{"formula": "Ru(0001), with a quarter layer of O in hcp hollows (2×2)", "case": "surface Ru atom (bonded to O and 9 Ru, and to Ti of the adsorbate; 1.2 Å below the adsorbate-free surface's top heavy atom) beside reacted TiI4 (split into ITi (on O and Ru) and 3 × I (on Ru)), coverage 0.99 per nm²", "xc": "PBEsol ΔSCF on r2SCAN+rVV10 geometries", "remark": "its lab check passed, but had no case like this; other products may be lower", "Ru 3d5/2 XPS peak position on a Fermi-referenced binding-energy scale calibrated with one measured line [eV]": 279.90, "E_B(Ru 3d5/2) − E_B(substrate Ru 3d5/2) [eV]": -0.10}